1. perovskite cell of 4 SrTiO3 units with 3 of its strontium atoms replaced by barium, lowest arrangement found, (001) film at 0% biaxial strain, space group Pm: r²SCAN+rVV10 (remark: not checked against measurements; for one orientation of the dopants) average length of the bonds to barium 2.818 angstrom, shortest nearest-neighbour bond length at Ba sites 2.750 angstrom, effective coordination number (ECoN) of Ba 11.9, largest barium shift from the ideal position 0.09 angstrom, average length of the bonds to strontium 2.780 angstrom, shortest nearest-neighbour bond length at Sr sites 2.692 angstrom
2. perovskite cell of 4 SrTiO3 units with 1 of its strontium atoms replaced by barium, film orientation: (001), biaxial strain: 0%, SG: Pm: r²SCAN+rVV10 (remark: not checked against measurements; for one orientation of the dopants) average length of the bonds to barium 2.796 angstrom, shortest nearest-neighbour bond length at Ba sites 2.738 angstrom, effective coordination number (ECoN) of Ba 12.0, largest barium shift from the ideal position 0.05 angstrom, average length of the bonds to strontium 2.763 angstrom, shortest nearest-neighbour bond length at Sr sites 2.690 angstrom
3. perovskite cell of 8 BaTiO3 units with 5 of its titanium atoms replaced by hafnium, one quasi-random cell, stress-free, space group Amm2: r²SCAN+rVV10 (remark: not checked against measurements) average length of the bonds to barium 2.904 angstrom, shortest nearest-neighbour bond length at Ba sites 2.830 angstrom, effective coordination number (ECoN) of Ba 11.9, largest barium shift from the ideal position 0.08 angstrom, average length of the bonds to titanium 1.947 angstrom, shortest nearest-neighbour bond length at Ti sites 1.835 angstrom
4. perovskite cell of 4 SrTiO3 units with 1 of its strontium atoms replaced by barium, (001) film clamped to the lattice of SrVO3, space group Cmm2: r²SCAN+rVV10 (remark: not checked against measurements; for one orientation of the dopants) average length of the bonds to barium 2.763 angstrom, shortest nearest-neighbour bond length at Ba sites 2.683 angstrom, effective coordination number (ECoN) of Ba 11.5, largest barium shift from the ideal position 0.10 angstrom, average length of the bonds to strontium 2.724 angstrom, shortest nearest-neighbour bond length at Sr sites 2.577 angstrom
5. perovskite compound BaTiO3, pseudomorphic (111) layer on SrRuO3, R3m symmetry: r²SCAN+rVV10 (remark: not checked against measurements) average length of the bonds to barium 2.793 angstrom, shortest nearest-neighbour bond length at Ba sites 2.766 angstrom, effective coordination number (ECoN) of Ba 11.9, largest barium shift from the ideal position 0.08 angstrom, average length of the bonds to titanium 1.953 angstrom, shortest nearest-neighbour bond length at Ti sites 1.887 angstrom
6. perovskite BaTiO3 with 2 Ga for Ti and 1 O vacancy in 8 formula units, lowest arrangement found, stress-free, space group P4mm: r²SCAN+rVV10 (remark: not checked against measurements) average length of the bonds to barium 2.823 angstrom, shortest nearest-neighbour bond length at Ba sites 2.759 angstrom, effective coordination number (ECoN) of Ba 11.4, largest barium shift from the ideal position 0.08 angstrom, average length of the bonds to titanium 1.960 angstrom, shortest nearest-neighbour bond length at Ti sites 1.828 angstrom
7. Ruddlesden-Popper Ba2ZrO4, (001) film at +2% biaxial strain, space group P42/ncm: r²SCAN+rVV10 (remark: not checked against measurements) average length of the bonds to barium 2.868 angstrom, shortest nearest-neighbour bond length at Ba sites 2.594 angstrom, effective coordination number (ECoN) of Ba 8.2, largest barium shift from the ideal position 0.06 angstrom, average length of the bonds to zirconium 2.120 angstrom, shortest nearest-neighbour bond length at Zr sites 2.097 angstrom
8. perovskite-phase BaTiO3 with 2 yttrium substituted for titanium and 1 oxygen vacancy for every 8 formula units, lowest-energy configuration found, zero stress, space group P1: r²SCAN+rVV10 (remark: not checked against measurements) average length of the bonds to barium 2.883 angstrom, shortest nearest-neighbour bond length at Ba sites 2.730 angstrom, effective coordination number (ECoN) of Ba 11.0, largest barium shift from the ideal position 0.21 angstrom, average length of the bonds to yttrium 2.234 angstrom, shortest nearest-neighbour bond length at Y sites 2.196 angstrom